DFT results

PBEsol run on TiN (space group Fm-3m), in biaxial tension in (111), equal strains in the plane, free along its normal finished: average in-plane true stress at 0.8% biaxial strain = 4.63 GPa, average in-plane true stress at 2% biaxial strain = 11.1 GPa, average in-plane true stress at 4% biaxial strain = 20.6 GPa, average in-plane true stress at 6% biaxial strain = 29.1 GPa, average in-plane true stress at 8% biaxial strain = 36.6 GPa
r2SCAN run on O_i defect in amorphous In-Ga-Zn oxide, cation ratio In:Ga:Zn = 1:3:6, at a site where it rests at charge 0 as a peroxide ion, with O bonded to Ga at 1.92 Å, Zn at 2.13 Å, Zn at 2.19 Å, and O bonded to Zn at 2.08 Å, Ga at 2.08 Å, Fermi level at the conduction band minimum, against ½O2 (remark: a learned potential made the glass; not checked against measurements, and a related check on crystals missed; one site in one model; includes a lasting rearrangement of the glass) finished: defect formation energy, q = -2 = -1.43 eV
optB88-vdW//rev-vdW-DF2 run on elementary step cyclo[CCCH(O)CHCHCH]* + O* -> cyclo[CCCCH(O)CHCH]* + OH* on the Mo(321) surface (remark: the same calculation in rev-vdW-DF2 missed its lab check) finished: activation barrier with respect to the separately adsorbed reactants = 1.96 eV
r2SCAN run on H_i defect in amorphous In-Ga-Zn oxide, cation ratio In:Ga:Zn = 2:1:3, charge -1, with H bonded to Ga at 1.68 Å, Zn at 1.99 Å, and 2.43 Å from the nearest O (remark: a learned potential made the glass; this method's wavenumbers just missed their lab check) finished: top harmonic frequency among the H vibrations = 1464 cm^-1, Bader atomic charge of H = -0.46 e
ωB97M-V//ωB97X-D3(BJ) run on gaseous Ni(NH2)2, name: diamidonickel finished: multiplicity of the electronic ground state = 3
HSE06 on r²SCAN geometries run on InGaZnO4 in the amorphous phase, O atom (neighbours Ga at 1.86 Å (which has 5 O), In at 2.14 Å (5 O), In at 2.17 Å (4 O); 3.58 Å from the defect) at an O vacancy holding one H (charge 0; as H on metal; the missing O was bonded to 1 In, 1 Ga and 1 Zn; nearest metals Ga at 1.8 Å, In at 2.0 Å, Zn at 2.5 Å, Zn at 2.8 Å and Ga at 3.6 Å) (remark: a learned potential made the glass; it may ionize in a larger cell; this form is never the stable one in HSE06) finished: s-like net spin within the atom's PAW radius = 0.008 electrons, α minus β p-electron population in the atom's PAW sphere = 0.059 electrons
B2GP-PLYP-D3(BJ)//ωB97X-D3(BJ) run on electron-induced loss of a singly charged chlorine cation from gas-phase BF2Cl leaving neutral BF2 and 2 free electrons (remark: not checked against measurements) finished: thermochemical onset at 0 K = 18.02 eV
harmonic transition-state theory on r²SCAN+rVV10//rev-vdW-DF2 run on Br* + H2O* → OH* + HBr* on Si-terminated tetragonal MoSi2(112) (remark: the same calculation in rev-vdW-DF2 missed its lab check on barriers) finished: log10 of the reverse rate constant in s⁻¹ at 300 °C, per site at unit coverages = 12.5
r²SCAN+rVV10 run on freestanding (100)-oriented film of TiO2 in the α-PbO2 structure (Pbcn, 8 cation layers thick), indexed on a 4.5 × 5.5 × 4.9 Å cell, bare (remark: not checked against measurements) finished: average bond distance in metal layer 1 counting inward from the surface (mean of top and bottom) = 1.864 Å, average bond distance in metal layer 2 counting inward from the surface (mean of top and bottom) = 1.943 Å, average bond distance in metal layer 3 counting inward from the surface (mean of top and bottom) = 1.943 Å, average bond distance in metal layer 4 counting inward from the surface (mean of top and bottom) = 1.942 Å
harmonic transition-state theory on r²SCAN+rVV10//rev-vdW-DF2 run on CCHCHC(C)CHC* → CCHCHCCHC* + C* on Ir(111) (remark: the same calculation in rev-vdW-DF2 missed its lab check on barriers; the saddle is mainly another motion than the bond's breaking) finished: log10 k_fwd (s⁻¹) at 200 °C = -1.8, log10 k_fwd (s⁻¹) at 300 °C = 0.8, log10 k_fwd (s⁻¹) at 400 °C = 2.6, log10 of the reverse rate constant in s⁻¹ at 300 °C, per site at unit coverages = 0.1
transition-state theory on ωB97M-V//r²SCAN+rVV10 run on amorphous Si3N4 with 4.3 NH2 and 4.3 NH per 100 Å² of surface, (cyclopentadienyl)trimethoxohafnium adsorbed on a full inhibitor layer of acetylacetone (enol) (bound by Hacac + NH2* → C5H7O2* + NH3; 3.4 per nm²), 1.16 nm² cell (remark: not checked against measurements; one patch of a glass that a learned potential made; the slab has a lower form; with estimated vibrations) finished: Arrhenius parameter E_a of molecular desorption at 250 °C = 0.82 eV, 150 °C rate constant for desorption as the intact molecule, as log10(k/s⁻¹) = 8.6, 250 °C rate constant for desorption as the intact molecule, as log10(k/s⁻¹) = 10.5, 350 °C rate constant for desorption as the intact molecule, as log10(k/s⁻¹) = 11.7
transition-state theory on r²SCAN+rVV10 with PBEsol's prefactor run on single Ru adatom at an Sn-decorated B step of Ru(0001) (triangular microfacet, Sn in every third edge site) (remark: this method missed its lab check on barriers; the program warned about an electronic state; functionals disagree on its spin; the slab's magnetism may be an artefact; the added element's arrangement is assumed) finished: per-path rate constant for hopping along the foot of the step at 25 °C = 5.1e-07 s⁻¹, per-path rate constant for hopping along the foot of the step at 100 °C = 0.0031 s⁻¹, per-path rate constant for hopping along the foot of the step at 250 °C = 62 s⁻¹, per-path rate constant for hopping along the foot of the step at 400 °C = 15000 s⁻¹
r2SCAN run on diamond cubic Si (space group Fd-3m), Pt on Si's site next to interstitial H, charge +1, Cs symmetry, local vibrational mode: the highest of 2, mainly a stretch of Pt-H (remark: the structure may be metastable in r2SCAN; may depend on the cell's size and k-points) finished: Δω_harm (H→D at the defect) = -514.7 cm^-1, harmonic frequency ratio r = ω(H)/ω(D) for deuterium substitution of the defect's hydrogen = 1.410
PBE0-D3(BJ)//ωB97X-D3(BJ) run on the gas-phase dissociative ionization e⁻ + Hf(OEt)2 → Hf(OEt) + OEt⁺ (rearranged) + 2 e⁻ (remark: not checked against measurements) finished: thermochemical onset at 0 K = 11.37 eV
LAK on r²SCAN geometries run on Ge:Bi (Fd-3m, [Bi] = 6.8×10²⁰ cm⁻³, 1.56% of Ge sites), periodic array of neutral dopants, at the undoped r2SCAN lattice, no spin-orbit coupling, conduction band edge taken at L (remark: not checked against measurements; the sampled k-points may miss some valleys) finished: height of the Fermi level above the conduction band bottom in the undoped crystal with the same free-electron density and a uniform neutralising background = 0.374 eV
r²SCAN + T-matrix and Boltzmann transport run on c-BN, Mg_B defect, charge +1, 2 unpaired electrons, no free-carrier scattering, 1e20 defects/cm³ (remark: this method missed its lab check on dopants that give free carriers; the defect's scattering is probably a little low; leaves out scattering by the defect's spin or reorientation; rough, as its spin state depends on the k-points; sensitive to a small gap between the defect's levels) finished: phonon heat conductivity at a temperature of 200 K = 614 W m-1 K-1, phonon heat conductivity at a temperature of 400 K = 298 W m-1 K-1, phonon heat conductivity at a temperature of 600 K = 245 W m-1 K-1